| formula | method | remark | reaction energy (each species adsorbed separately) [eV] |
|---|---|---|---|
| elementary step SiIN(C(CH₃)(NCH(CH₃)₂))(CH(CH₃)₂)* → SiN(C(CH₃)(NCH(CH₃)₂))(CH(CH₃)₂)* + I* over NiSi₂(111) with Si termination | RPBE//rev-vdW-DF2 | not checked against measurements | -0.46 |